Computed values

According to DFT-r2SCAN, PbTe in No. 194 has a computed band gap of 0.38 eV. When PbTe (phase not stated) is measured, the band gap is 0.29 eV (300 K, thermal band gap).
At the DFT-PBEsol level, Pb2RuCaO6 in No. 148 shows a computed band gap of 0.00 eV.
According to SCAN+rVV10, Na2CuAg3Cl6 in C2 (-3.6% biaxial strain in the (100) plane) has a computed band gap of 1.27 eV.
According to r2SCAN0, In2Cd3Zn2S8 in No. 22 has a computed band gap of 3.16 eV.
At the DFT-r2SCAN level, Zn4SeTe3 in No. 38 shows a computed band gap of 1.21 eV.
At the HISS level, zeta′-SnAu5 (at 20 GPa) shows a computed band gap of 0.00 eV. Measurements on SnAu5 (R32) at ambient pressure find a band gap of 0 eV (a metal, no gap).
At the DFT-HSE06 level, Pd7In in Fm-3m shows a computed band gap of 0.00 eV.
At the DFT-r2SCAN level, InHg2AgSe4 in No. 8 shows a computed band gap of 0.00 eV.
According to DFT-PBEsol, In2CuPd3 in No. 123 has a computed band gap of 0.00 eV.
According to DFT-HSE06, AlZnAu2Li in No. 156 has a computed band gap of 0.00 eV.
According to mBEEF, Al2PtRh in No. 139 has a computed band gap of 0.00 eV.
According to DFT-HSE06, Al5P2As2Sb in No. 44 has a computed band gap of 1.29 eV.
According to DFT-PBEsol, SrO in No. 194 (remark: doubtful: two programs disagree under PBEsol) has a computed band gap of 2.95 eV. In the lab, SrO (rock-salt, Fm-3m) shows a band gap of 5.9 eV.
According to HISS+SOC, ZnMg5Te6 in No. 162 has a computed band gap of 0.52 eV.
At the DFT-HSE06 level, AlInSrTe4 in No. 125 (on the lattice of BaInAlTe4) shows a computed band gap of 1.64 eV.
According to DFT-HSE06, In7N2P4As in No. 160 (-2.25% uniaxial strain along [11-20], other dimensions held) has a computed band gap of 0.26 eV.
At the AM05 level, MoLuO4Cl in No. 2 shows a computed band gap of 2.97 eV.
At the DFT-PBEsol level, Al2PAs in No. 156 (at 2 GPa) shows a computed band gap of 1.57 eV.
At the HISS level, Ga2Li2S3Se in No. 5 shows a computed band gap of 4.53 eV.
At the DFT-r2SCAN level, AlGaZn3O6 in No. 160 shows a computed band gap of 1.89 eV.
At the DFT-HSE06 level, Zn2MgS3 in No. 164 shows a computed band gap of 1.64 eV.
According to LDA (VWN), Cd4SSeTe2 in No. 111 has a computed band gap of 0.22 eV.
At the HSE06+D3(BJ) level, MoRe2S5Te in No. 156 shows a computed band gap of 0.00 eV.
At the MN15-L level, SrNa4As2 in No. 166 shows a computed band gap of 0.80 eV.
According to TPSSh, Bi2GaInO8 in No. 2 has a computed band gap of 0.58 eV.
According to DFT-r2SCAN, AgAuCaGe2 in No. 119 (on the lattice of CaAuCuGe2) has a computed band gap of 0.00 eV.
According to DFT-HSE06, MoTaAs2 in No. 44 has a computed band gap of 0.00 eV.
According to AM05, Ag5Rh in No. 123 has a computed band gap of 0.00 eV.
According to PBEsol+U, ScZnAlO4 in R3m (-1.2% uniaxial strain along [0001]) has a computed band gap of 3.50 eV.
According to DD-r2SCANH, LuSeCl in No. 216 has a computed band gap of 3.51 eV.
At the DFT-HSE06 level, Al3GaInN5 in No. 160 (+3% biaxial strain in the (0001) plane, other dimensions held) shows a computed band gap of 2.39 eV.
At the DFT-HSE06 level, C3Si7 in No. 44 shows a computed band gap of 0.00 eV.